Calculated properties

crystal & symmetry & theory & result \\
\hline
Rb$_{2}$PtBr$_{4}$ & P4/mmm & r²SCAN+rVV10 & D$_{calc}$ 4.55 g cm⁻³; decomposition energy (negative if stable) 47 meV per atom; cohesive energy of the solid 3.24 eV atom⁻¹ \\
KCrVO6 & P-1 & r²SCAN+rVV10 & D$_{calc}$ 2.80 g cm⁻³; cohesive energy of the solid 5.14 eV atom⁻¹ \\